r2SCAN+rVV10 predicts that a surface Ga atom (bonded to 3 O, and to O of the adsorbate; 1.0 Å below the adsorbate-free surface's top heavy atom) beside adsorbed atomic O on amorphous InGaZnO4 with 6.9 OH groups/nm² (surface concentration Γ = 0.86 nm⁻²) (remark: one small patch, and a learned potential made the glass; the surface is metastable, as it has a lower form; a bond of the surface opens) has a shortest bond length Ga-O of 1.80 Å, a longest bond length Ga-O of 1.88 Å and a bond length Ga-O (to the adsorbate) of 1.87 Å.